Computed values

Task: estimate the r²SCAN result for Na₂CeTiS₄ (P2/m).
Answer: titanium electric field gradient (Vzz) 5.77 ×10²¹ V/m², EFG asymmetry (Ti) 0.55, absolute value of eQV_zz/h at the titanium nucleus 34.4 MHz and highest pure quadrupole resonance frequency of titanium 7.15 MHz